Simulation summary

Calculations on trigonal InGa3SeS3 in P3m1, trigonal (+1.6% biaxial strain in the (0001) plane) with PBE+D3(BJ) yield a lattice parameter a of 3.758 Å, a c-axis length of 15.63 Å, a theoretical density of 4.334 g/cm^3, a mean nearest-neighbor separation of 2.441 Å, a shortest bond length from S to its first coordination sphere of 2.389 Å and a largest S–ligand distance in the first coordination shell of 2.507 Å. With PBE, we obtain for tetragonal ordered Hf0.4Zr0.6O2 in I4/mmm, tetragonal (+2% biaxial strain in the (001) plane) a hole effective mass (harmonic mean over directions) of 0.711 m0 and an average in-plane normal stress (+ tensile, − compressive) of 11.16 GPa.